ωB97M-V/SMD//B3LYP-D4 run on aqueous-phase reaction in which HO2⁻ oxidizes the Ge-Ge bond of the germanium model cluster GeF3-GeH3, 3 additional explicit water molecules, 1 M etchant, stepwise oxidation (remark: this method missed its lab check) finished: Gibbs free energy of the fifth intermediate (adduct) relative to the separated reactants at 25 °C = 8.2 kJ mol⁻¹, Gibbs energy of the sixth transition state relative to the separated reactants (Ge-O forms, Ge-Ge breaks and Ge-O breaks, 25 °C) = 21.7 kJ/mol, Gibbs energy of the sixth intermediate relative to the separated reactants (with the bond broken and nothing in its place, 25 °C) = -67.5 kJ/mol, ΔG of the product complex vs. separated reactants (25 °C) = -433.2 kJ mol⁻¹
PBE0-D3(BJ)/SMD//B3LYP-D4 run on the aqueous cleavage of the Si-N bond of Si(NHSiH3)2F-NHSiH3 (a cluster model of silicon nitride) by water (helped by NH4⁺), 3 further explicit waters, etchant at 1 mol/L, associative path (remark: this method missed its lab check) finished: Gibbs free energy of the fifth intermediate (adduct) relative to the separated reactants at 25 °C = 20.6 kJ mol⁻¹, TS4 Gibbs energy ΔG referenced to the separate reactants at 25 °C (Si–N bond rupture) = 25.1 kJ mol⁻¹, ΔG of the product complex vs. separated reactants (25 °C) = -10.2 kJ mol⁻¹